{"compound": "TiN(100) (clean surface)", "system": "reaction MoCl5 → MoCl4* + Cl* at a full inhibitor layer of phenylphosphonic acid (bound by PhPO3H2 → PC6H6O3* + ½ H2; 4.5 per nm²), 1.78 nm² cell, gas at 10 Pa", "method": "transition-state theory on optB88-vdW//r2SCAN+rVV10", "remark": "not checked against measurements; a product has no bond to the surface, and might desorb; each molecule is taken to wait as the bound ion; from a constrained structure, not a true saddle; the adsorbed precursor is ionized, so this holds only at about one per cell; the product can fall back, so it assumes a further step that takes 1 s; the top may be a constrained point on the way into the layer; with estimated vibrations", "log10 of the net rate per site in s⁻¹, ignoring competing reactions (250 °C)": -5.3, "log10 of the net rate per site in s⁻¹, ignoring competing reactions (400 °C)": -3.9, "log10 of the net rate per site in s⁻¹, ignoring competing reactions (550 °C)": -5.8}
{"compound": "W (110), bare", "system": "reaction SiH3(NSi2H6) → SiH3(NSi2H6)* (between the inhibitors) at a full inhibitor layer of aniline (bound by aniline → C6H6N* + ½ H2; 2.7 per nm²), 1.48 nm² cell, gas at 10 Pa", "method": "transition-state theory on r2SCAN+rVV10", "remark": "not checked against measurements; from a constrained structure, not a true saddle; the inhibitors move aside, over an unknown barrier; the top may be a constrained point on the way into the layer; with estimated vibrations", "log10 of the prefactor of the reaction from the adsorbed state in s⁻¹ (250 °C)": 12.1, "log10 of the rate constant of the reaction from the adsorbed state in s⁻¹ (250 °C)": 8.8}